With transition-state theory on r2SCAN+rVV10 with PBEsol's prefactor, we obtain for a single Os adatom on the Pd(100) surface (remark: this method missed its lab check on barriers; the adatom is metastable, as it's lower once it enters or rearranges the surface; the slab's magnetism may be an artefact; the prefactor is assumed, and may be tenfold off) an exchange rate per path with a surface atom at 25 °C of 250000 s⁻¹, an exchange rate per path with a surface atom at 100 °C of 6.4e+06 s⁻¹, an exchange rate per path with a surface atom at 250 °C of 2.7e+08 s⁻¹ and an exchange rate per path with a surface atom at 400 °C of 2.1e+09 s⁻¹.
With transition-state theory on r2SCAN+rVV10, we obtain for a single Ga adatom on the Al(100) surface (remark: this method missed its lab check on barriers; the prefactor is assumed, and may be tenfold off) an exchange rate per path with a surface atom at 25 °C of 2.6e+06 s⁻¹, an exchange rate per path with a surface atom at 100 °C of 4.6e+07 s⁻¹, an exchange rate per path with a surface atom at 250 °C of 1.2e+09 s⁻¹ and an exchange rate per path with a surface atom at 400 °C of 7.4e+09 s⁻¹.
With transition-state theory on PBEsol, we obtain for a single Si adatom on the Zr(0001) surface (remark: the same calculation in r2SCAN+rVV10 missed its lab check on barriers; probably depends on the cell's size; the prefactor is assumed, and may be tenfold off) an exchange rate per path with a surface atom at 25 °C of 280 s⁻¹, an exchange rate per path with a surface atom at 100 °C of 33000 s⁻¹, an exchange rate per path with a surface atom at 250 °C of 7.8e+06 s⁻¹ and an exchange rate per path with a surface atom at 400 °C of 1.6e+08 s⁻¹.
Calculations on a single Ru adatom on the W(211) surface with transition-state theory on r2SCAN+rVV10 with PBEsol's prefactor (remark: this method missed its lab check on barriers; the program warned about an electronic state; the slab's magnetism may be an artefact; the prefactor is assumed, and may be tenfold off) yield an exchange rate per path with a surface atom at 25 °C of 7.8e-22 s⁻¹, an exchange rate per path with a surface atom at 100 °C of 4.3e-15 s⁻¹, an exchange rate per path with a surface atom at 250 °C of 2.1e-07 s⁻¹ and an exchange rate per path with a surface atom at 400 °C of 0.0037 s⁻¹.
With transition-state theory on RPBE with PBEsol's prefactor, we obtain for a single W adatom on Pt(111) under 1.5% of biaxial tension (remark: not checked against measurements; the prefactor is assumed, and may be tenfold off) an exchange rate per path with a surface atom at 25 °C of 11000 s⁻¹, an exchange rate per path with a surface atom at 100 °C of 590000 s⁻¹, an exchange rate per path with a surface atom at 250 °C of 5.4e+07 s⁻¹ and an exchange rate per path with a surface atom at 400 °C of 6.6e+08 s⁻¹.
Calculations on a single W adatom on Mo(110) with Cu in a quarter of its top layer with transition-state theory on RPBE with r2SCAN+rVV10's prefactor (remark: not checked against measurements; the added element's arrangement is assumed; the prefactor is assumed, and may be tenfold off) yield an exchange rate per path with a surface atom at 25 °C of 2.9e-05 s⁻¹, an exchange rate per path with a surface atom at 100 °C of 0.071 s⁻¹, an exchange rate per path with a surface atom at 250 °C of 530 s⁻¹ and an exchange rate per path with a surface atom at 400 °C of 73000 s⁻¹.
With transition-state theory on PBEsol with r2SCAN+rVV10's prefactor, we obtain for an isolated Ta adatom on Cu(100) under 1.5% biaxial compressive strain (remark: not checked against measurements; functionals disagree on its spin; the prefactor is assumed, and may be tenfold off) an exchange rate per path with a surface atom at 25 °C of 0.35 s⁻¹, an exchange rate per path with a surface atom at 100 °C of 130 s⁻¹, an exchange rate per path with a surface atom at 250 °C of 120000 s⁻¹ and an exchange rate per path with a surface atom at 400 °C of 5.2e+06 s⁻¹.
With transition-state theory on r2SCAN+rVV10, we obtain for a single Mg adatom on the Ag(100) surface (remark: this method missed its lab check on barriers; the prefactor is assumed, and may be tenfold off) an exchange rate per path with a surface atom at 25 °C of 240 s⁻¹, an exchange rate per path with a surface atom at 100 °C of 29000 s⁻¹, an exchange rate per path with a surface atom at 250 °C of 6.7e+06 s⁻¹ and an exchange rate per path with a surface atom at 400 °C of 1.4e+08 s⁻¹.
Calculations on isolated Ir_ad on Au(111) (biaxial tension, ε = 3%) with transition-state theory on PBEsol with r2SCAN+rVV10's prefactor (remark: not checked against measurements; the adatom is metastable, as it's lower once it enters or rearranges the surface; functionals disagree on its spin; the prefactor is assumed, and may be tenfold off; only a scale, as the barrier is under 3 kT) yield an exchange rate per path with a surface atom at 25 °C of 2.9e+11 s⁻¹, an exchange rate per path with a surface atom at 100 °C of 4.6e+11 s⁻¹, an exchange rate per path with a surface atom at 250 °C of 7.9e+11 s⁻¹ and an exchange rate per path with a surface atom at 400 °C of 1.1e+12 s⁻¹.
With transition-state theory on r2SCAN+rVV10 with PBEsol's prefactor, we obtain for a single cobalt adatom on Ru(0001) whose surface layer is a quarter Sb (remark: not checked against measurements; the slab's magnetism may be an artefact; the added element's arrangement is assumed; the prefactor is assumed, and may be tenfold off) an exchange rate per path with a surface atom at 25 °C of 0.16 s⁻¹, an exchange rate per path with a surface atom at 100 °C of 73 s⁻¹, an exchange rate per path with a surface atom at 250 °C of 78000 s⁻¹ and an exchange rate per path with a surface atom at 400 °C of 3.7e+06 s⁻¹.
Calculations on a single Ru adatom on Ta(110) with Cr in a quarter of its top layer with transition-state theory on r2SCAN+rVV10 with PBEsol's prefactor (remark: not checked against measurements; the program warned about an electronic state; the added element's arrangement is assumed; the prefactor is assumed, and may be tenfold off) yield an exchange rate per path with a surface atom at 25 °C of 1.3e-09 s⁻¹, an exchange rate per path with a surface atom at 100 °C of 2.3e-05 s⁻¹, an exchange rate per path with a surface atom at 250 °C of 1.7 s⁻¹ and an exchange rate per path with a surface atom at 400 °C of 820 s⁻¹.